pentamolybdenum trisilicide (Mo₅Si₃) (P6₃/mcm) by DFT-r2SCAN → resistivity at 300 K with current parallel to a 92 μΩ·cm, ρc(300 K) 49 μΩ·cm; vs expt.: Mo5Si3 (I4/mcm): resistivity = 45.9 μΩ cm (298 K)
SrZr(BO₃)₂ (R3̄) by DFT-r2SCAN → root-mean-square displacement of Sr along one axis at 298 K 0.095 Å, root-mean-square displacement of Zr along one axis at 298 K 0.071 Å, root-mean-square displacement of B along one axis at 298 K 0.080 Å, root-mean-square displacement of O along one axis at 298 K 0.098 Å
Y₃Si₆N₁₁ (P4bm) by DFT-r2SCAN → ordinary index of refraction no (E ⊥ c) 2.213, nc 2.166
Li₄Ta₃NbO₁₂ (R3) by DFT-r2SCAN → lithium phonon band centre 335 cm^-1, tantalum phonon band centre 177 cm^-1, niobium phonon band centre 252 cm^-1, oxygen phonon band centre 446 cm^-1
Ba₃Te₂S (P3̄m1), electrons by r²SCAN with spin–orbit coupling → (PF/τ)_max (300 K) 10 ×10¹⁰ W/(m K² s), (PF/τ)_max (600 K) 29 ×10¹⁰ W/(m K² s), (PF/τ)_max (900 K) 49 ×10¹⁰ W/(m K² s)
MgZnGeO₄ (P4₁22) by DFT-r2SCAN → r.m.s. amplitude of thermal vibration of Mg along the c-axis at T = 298 K 0.068 Å, square root of the mean-square displacement (MSD) of Mg along an axis normal to c at 298 K 0.068 Å, r.m.s. amplitude of thermal vibration of Zn along the c-axis at T = 298 K 0.073 Å, square root of the mean-square displacement (MSD) of Zn along an axis normal to c at 298 K 0.072 Å, r.m.s. amplitude of thermal vibration of Ge along the c-axis at T = 298 K 0.056 Å, square root of the mean-square displacement (MSD) of Ge along an axis normal to c at 298 K 0.055 Å
AuOF (R-3) by DFT-r2SCAN (remark: without LO-TO splitting) → highest optical phonon frequency at Γ 677 cm^-1
ZnHfN2 (I41/amd), electrons by r²SCAN with spin–orbit coupling → S (300 K, doping 1e+18 cm⁻³) -436 uV/K, S (300 K, doping 1e+19 cm⁻³) -244 uV/K, S (300 K, doping 1e+20 cm⁻³) -87 uV/K, S (300 K, doping 1e+21 cm⁻³) -19 uV/K